DFT results

Crystal, Space group, Method, Result
La2Pd4ZnSi3, "P-4m2, #115", r²SCAN, average Bader volume of La 21.0 Å³; average Bader volume of Pd 20.4 Å³; average Bader volume of Zn 13.7 Å³; average Bader volume of Si 16.1 Å³
U2Ni21B6, Fm-3m, r²SCAN, NN Ni–B separation 2.06 Å; distance between nearest nickel atoms 2.38 Å; NN U–Ni separation 2.47 Å
RaUO3, "Imma, #74", r²SCAN+U, NN U–O separation 2.26 Å; NN Ra–O separation 2.84 Å
CaAl2Sb2O7, "R32, #155", r²SCAN shifted to the HSE06 gap, n(0) 1.86; electronic part of the relative permittivity (εel) 3.46; n at 589 nm 1.91; long-wavelength birefringence 0.115; birefringence at 589 nm 0.134; Vd 25